First-principles data

Compound & Symmetry & Case & Functional & Result \\
\hline
Ga2Ge2O7 & P21/c & (010) slab, film 9.7 angstroms in thickness & HSE06 hybrid DFT & ⟨d_NN⟩ 1.772 Å; slab thickness between the outermost nuclei 8.936 Å; smallest interatomic separation 1.691 Å \\
lead zirconium oxide & P21/c & (001) slab, film 11.3 angstroms in thickness & HSE06 hybrid DFT & ⟨d_NN⟩ 2.070 Å; slab thickness between the outermost nuclei 9.898 Å; smallest interatomic separation 1.971 Å \\
Tl5LaTe4 & C2/m & (110) slab, film 8.9 angstroms in thickness & HSE06 hybrid DFT & ⟨d_NN⟩ 3.140 Å; slab thickness between the outermost nuclei 8.107 Å; smallest interatomic separation 3.026 Å \\
Y2ScAu & Imm2 & (010) surface, 12.7 Å film & r2SCAN meta-GGA & ⟨d_NN⟩ 2.925 Å; slab thickness between the outermost nuclei 10.76 Å; smallest interatomic separation 2.761 Å \\
PtRh4Ti5 & P4/mmm & (101) slab, film 8.6 angstroms in thickness & r2SCAN meta-GGA & ⟨d_NN⟩ 2.541 Å; slab thickness between the outermost nuclei 7.553 Å; smallest interatomic separation 2.497 Å \\
LaTiIr2Ga & I-4m2 & (100) surface, 6.1 Å film & r2SCAN meta-GGA & ⟨d_NN⟩ 2.603 Å; slab thickness between the outermost nuclei 4.036 Å; smallest interatomic separation 2.411 Å \\
NbNi3 & R-3m & (0001) surface, 12.8 Å film & r2SCAN meta-GGA & ⟨d_NN⟩ 2.510 Å; slab thickness between the outermost nuclei 10.74 Å; smallest interatomic separation 2.479 Å \\
Mo4WS10 & Cm & sheet, 2L & r2SCAN+D3(BJ) & ⟨d_NN⟩ 2.400 Å; distance between the outermost atomic planes 9.293 Å; mean interlayer d-spacing 6.178 Å \\
ScCaSe2 & P4/mmm & (110) slab, film 8.4 angstroms in thickness & r2SCAN meta-GGA & ⟨d_NN⟩ 2.770 Å; slab thickness between the outermost nuclei 5.979 Å; smallest interatomic separation 2.561 Å \\
RhNbBaO6 & P312 & (11-20) slab, film 7.9 angstroms in thickness & r2SCAN meta-GGA & ⟨d_NN⟩ 1.932 Å; slab thickness between the outermost nuclei 7.779 Å; smallest interatomic separation 1.707 Å \\
GaInSb2 & Pmn21 & (010) slab, film 18.0 angstroms in thickness & r2SCAN meta-GGA & ⟨d_NN⟩ 2.707 Å; slab thickness between the outermost nuclei 16.04 Å; smallest interatomic separation 2.666 Å \\
Ti2Ge & I4/mmm & (001) slab, film 7.1 angstroms in thickness & r2SCAN meta-GGA & ⟨d_NN⟩ 2.608 Å; slab thickness between the outermost nuclei 4.664 Å; smallest interatomic separation 2.599 Å \\
Sc2NS & P63/mmc & (11-20) slab, film 6.6 angstroms in thickness & r2SCAN meta-GGA & ⟨d_NN⟩ 2.228 Å; slab thickness between the outermost nuclei 5.752 Å; smallest interatomic separation 2.109 Å \\
ScRhCuAl & F-43m & (110) surface, 13.1 Å film & r2SCAN meta-GGA & ⟨d_NN⟩ 2.614 Å; slab thickness between the outermost nuclei 11.24 Å; smallest interatomic separation 2.521 Å \\
Ba2CN2I2 & C2/m & (010) slab, film 11.9 angstroms in thickness & HSE06 hybrid DFT & ⟨d_NN⟩ 2.266 Å; slab thickness between the outermost nuclei 10.50 Å; smallest interatomic separation 1.226 Å \\
Pd5Fe3 & P4/mmm & (110) slab, film 9.6 angstroms in thickness & GGA-PBEsol & ⟨d_NN⟩ 2.555 Å; slab thickness between the outermost nuclei 7.718 Å; smallest interatomic separation 2.489 Å \\
MoZrHf & I4mm & (100) slab, film 8.4 angstroms in thickness & r2SCAN meta-GGA & ⟨d_NN⟩ 2.743 Å; slab thickness between the outermost nuclei 6.622 Å; smallest interatomic separation 2.657 Å \\
In4Rh5Mn & P4/mmm & (110) slab, film 4.5 angstroms in thickness & GGA-PBEsol & ⟨d_NN⟩ 2.664 Å; slab thickness between the outermost nuclei 2.683 Å; smallest interatomic separation 2.478 Å \\
Ag2PtY & I4/mmm & (100) slab, film 4.0 angstroms in thickness & r2SCAN meta-GGA & ⟨d_NN⟩ 2.748 Å; slab thickness between the outermost nuclei 2.681 Å; smallest interatomic separation 2.683 Å \\
B19 IrW & - & (110) slab, film 8.2 angstroms in thickness & r2SCAN meta-GGA & ⟨d_NN⟩ 2.595 Å; slab thickness between the outermost nuclei 6.800 Å; smallest interatomic separation 2.553 Å \\
InMgLi2 & Fm-3m & (110) slab, film 14.1 angstroms in thickness & r2SCAN meta-GGA & ⟨d_NN⟩ 2.877 Å; slab thickness between the outermost nuclei 12.60 Å; smallest interatomic separation 2.841 Å \\
W4Nb & C2/m & (100) slab, film 6.5 angstroms in thickness & r2SCAN meta-GGA & ⟨d_NN⟩ 2.648 Å; slab thickness between the outermost nuclei 4.928 Å; smallest interatomic separation 2.624 Å \\
SnFeMn2 & F-43m & (110) slab, film 6.3 angstroms in thickness & r2SCAN meta-GGA & ⟨d_NN⟩ 2.621 Å; slab thickness between the outermost nuclei 4.968 Å; smallest interatomic separation 2.492 Å \\
CdPb2Te3 & P-3m1 & (10-10) slab, film 11.6 angstroms in thickness & HSE06 hybrid DFT & ⟨d_NN⟩ 2.993 Å; slab thickness between the outermost nuclei 10.31 Å; smallest interatomic separation 2.822 Å \\
V2CS & R-3m & (11-20) slab, film 4.6 angstroms in thickness & GGA-PBEsol & ⟨d_NN⟩ 2.091 Å; slab thickness between the outermost nuclei 3.533 Å; smallest interatomic separation 1.947 Å \\
AlV2N & R-3m & (11-20) slab, film 7.1 angstroms in thickness & r2SCAN meta-GGA & ⟨d_NN⟩ 2.121 Å; slab thickness between the outermost nuclei 6.037 Å; smallest interatomic separation 1.853 Å \\
AuNbHf & P4/nmm & (100) slab, film 5.1 angstroms in thickness & r2SCAN meta-GGA & ⟨d_NN⟩ 2.775 Å; slab thickness between the outermost nuclei 3.451 Å; smallest interatomic separation 2.736 Å \\
Y4C2Te & R-3m & (11-20) surface, 5.5 Å film & r2SCAN meta-GGA & ⟨d_NN⟩ 2.452 Å; slab thickness between the outermost nuclei 4.802 Å; smallest interatomic separation 2.275 Å \\
ZnHgSe2 & I-42d & (110) slab, film 6.3 angstroms in thickness & HSE06 hybrid DFT & ⟨d_NN⟩ 2.461 Å; slab thickness between the outermost nuclei 4.712 Å; smallest interatomic separation 2.402 Å \\
Ni2La2Ca & Cmmm & (110) slab, film 12.1 angstroms in thickness & r2SCAN meta-GGA & ⟨d_NN⟩ 2.767 Å; slab thickness between the outermost nuclei 10.71 Å; smallest interatomic separation 2.486 Å \\
Bi2Na3K3 & P3m1 & (11-20) slab, film 8.4 angstroms in thickness & HSE06 hybrid DFT & ⟨d_NN⟩ 3.322 Å; slab thickness between the outermost nuclei 8.549 Å; smallest interatomic separation 3.076 Å \\
Ga3Co4Ge & P4/mmm & (110) slab, film 8.0 angstroms in thickness & GGA-PBEsol & ⟨d_NN⟩ 2.397 Å; slab thickness between the outermost nuclei 6.504 Å; smallest interatomic separation 2.310 Å \\